CsCl-type InRh | DFT-r2SCAN | E_f -0.52 eV per atom
Hg6Bi2Te9 (space group Cm, no. 8) | r2SCAN+D4 | E_f -0.17 eV per atom
CoRhPdZn (space group F-43m) | DFT-r2SCAN | E_f -0.22 eV per atom
NCl3 (space group Cmc2_1, no. 36) | HSE06+D3 | E_f 0.41 eV per atom
ScCoTe (space group Pnma, no. 62) | DFT-r2SCAN | E_f -0.56 eV per atom
TcMnBa2O6 (space group R-3m, no. 166) | r2SCAN+U | E_f -2.52 eV per atom
VCuCs2Se4 (space group Fddd, no. 70) | DFT-r2SCAN | E_f -1.11 eV per atom
LiSr(O2)3 (space group Pm-3) | DFT-PBE | E_f -0.93 eV per atom
Ru7Sc4SiAs5 (space group I4mm, no. 107) | DFT-r2SCAN | E_f -0.87 eV per atom
Ni2La2O5 (space group Pbam, no. 55) | r2SCAN+U | E_f -2.57 eV per atom
Rh3Zr7 (space group P6_3mc, no. 186) | DFT-r2SCAN | E_f -0.53 eV per atom
SrSiO3 (space group P-1, no. 2) | DFT-r2SCAN | E_f -3.25 eV per atom; vs experimental value: SrSiO3 (C2/c): formation enthalpy = -1633.9 kJ/mol (298 K)
Ca2NiCoO6 (space group P21/c) | DFT-r2SCAN | E_f -1.89 eV per atom
CoCO3 (space group R-3c) | r2SCAN+U | E_f -1.52 eV per atom; vs experimental value: formation enthalpy = -172.7 kcal/mol (298 K)
WRaO4 (space group I4_1/a, no. 88) | DFT-PBE | E_f -2.63 eV per atom
NaBa4CuO10C2 (space group I-42m, no. 121) | DFT-r2SCAN | E_f -2.30 eV per atom